{"compound": "SiMe3(NMe2) adsorbed on bare α-quartz SiO2(0001), closed by siloxane bridges", "system": "molecularly adsorbed at 0.70 per nm²", "method": "r2SCAN+rVV10", "remark": "not checked against measurements", "adsorption energy (negative if bound) [eV]": -0.52}